DFT results

GaRh₄VZn₂ (space group P4/mmm); r2SCAN meta-GGA; electric field gradient V_zz at V: 1.01 ×10²¹ V/m²; electric field gradient asymmetry η at the vanadium nucleus: 0.00; magnitude of the V quadrupole coupling constant: 1.28 MHz; V NQR frequency ν_NQR (highest line): 0.273 MHz; electric field gradient V_zz at Rh: 3.28 ×10²¹ V/m²; electric field gradient asymmetry η at the rhodium nucleus: 0.73